Calculated properties

surface-fluorinated rutile-type GeO2(110) with initial F densities of 5.6 nm⁻² (terminal) and 5.6 nm⁻² (bridging), after HF adsorption to 7.5 nm⁻², 1.07 nm² cell | rev-vdW-DF2//r²SCAN+rVV10 (remark: a rebuilt layer, which a real surface needn't reach; sensitive to the slab's thickness) | shift of the vacuum level from the unmodified surface (against the potential deep in the slab): -0.53 eV
NH2/H-terminated AlN(10-10) (NH2 on every top Al, H on every top N) with 4.3 NH2 nm⁻² exchanged for Br, 0.93 nm² cell | RPBE//r²SCAN+rVV10 | shift of the vacuum level from the unmodified surface (against the potential deep in the slab): 0.75 eV